First-principles data

r²SCAN+D3(BJ) run on 2H-tantalum disulfide, Bi incorporated on the Ta sublattice, 25% Bi finished: a-axis length = 3.389 Å, lattice constant c = 12.36 Å, average bond length at the dopant site (6 nearest neighbors) = 2.696 Å, per-atom volume change ΔV/V0 = 6.545 %
DFT-r2SCAN run on Zr2Fe3Ge in P63/mmc, neutral Zr-on-Fe antisite, 36-atom cell finished: electronic DOS in a window of about ±0.4 eV centered on the Fermi energy = 0.552 states/eV per atom, spin polarisation of the electronic states near the Fermi level = -4.56 %, total magnetic moment per cell = 24.15 Bohr magnetons, largest atomic spin magnetic moment = 2.410 Bohr magnetons
DFT-PBEsol run on La₂Cu₄GeSbP₂ in I2₁2₁2₁ finished: E_f = -0.69 eV atom⁻¹
r²SCAN+rVV10+SOC run on Ta₃WO₆ in R3, Zr incorporated on the Ta sublattice (site 3 of 3), 1 in 12 (remark: doubtful: the cells may differ in a second way, such as a distortion that only some of them made, so their differences needn't come from the stated change) finished: energy of substitution = -2.50 eV
optB88-vdW run on NbSnS₃Se in P3m1, N incorporated on the S sublattice (site 6 of 6), 1 in 18 (remark: doubtful: it includes the strain energy of another functional's geometry) finished: energy of substitution = 0.98 eV
N12 run on (001)-oriented Hf₂IrPd surface in Cmcm, 8.6 Å film (remark: doubtful: it includes the strain energy of another functional's geometry) finished: γ_surf = 1.97 J m-2
PET-OMat-S (machine-learned potential) run on (112̄0)-oriented Hf₄SnC₂Se surface in P6̄m2, 6.7 Å film finished: γ_surf = 1.96 J m-2
DFT-r2SCAN run on TiNb₂Ru₄Al in R3̄m finished: a-axis length = 4.368 Å, lattice constant c = 21.52 Å
r²SCAN+rVV10 run on Sr₂ZnPAs in P2₁/m finished: volume = 27.4 Å3/atom
AM05 run on MnRhP in P31m, Ru incorporated on the Rh sublattice, 1 in 9 (remark: doubtful: it includes the strain energy of another functional's geometry) finished: energy of substitution = 0.45 eV
DFT-PBEsol run on BaAg₂ in P6/mmm finished: second-order elastic constant C13 = 26.08 GPa, second-order elastic constant C33 = 38.46 GPa, second-order elastic constant C44 = 19.13 GPa, νH = 0.313, polycrystalline longitudinal sound velocity = 2.965 km s⁻¹, vt (polycrystal) = 1.548 km s⁻¹
DFT-r2SCAN run on CuSbTe in Pnma finished: volume = 28.4 Å3/atom
DFT-HSE06 run on (100)-oriented Bi₂Se₂Te surface in Immm, 8.5 Å film finished: ionization potential (IP) = 5.61 eV
DFT-HSE06 run on (100)-oriented Np₂Rh₂In surface in P4/mbm, 3.7 Å film (remark: doubtful: it includes the strain energy of another functional's geometry) finished: γ_surf = 1.00 J m-2
DFT-HSE06 run on BaIr₂B₂ in I4/mmm (remark: doubtful: it includes the strain energy of another functional's geometry) finished: E_f = -0.61 eV atom⁻¹
r²SCAN-L run on La₂Cu₃CdSn₄ in P4̄m2 finished: volume = 22.9 Å3/atom